Computed values

Within DD-PBE0 on HSE06 geometries, substitutional Si on the B site next to a N vacancy (Si_B–V_N) in c-boron nitride (charge -1, spin 1/2, about C1 symmetry, nucleus: B with 3 N at 1.54 to 1.61 Å and 1 Si at 2.02 Å, 2.7 Å from the atom with the most spin) is found to have an isotropic ¹¹B hyperfine coupling a of 54.4 MHz, an axial ¹¹B hyperfine coupling b (A∥ = a + 2b) of 7.63 MHz, a quadrupole coupling eQVzz/h of ¹¹B of -1.99 MHz and a net spin on the atom (in its Voronoi cell) of 0.094 electrons.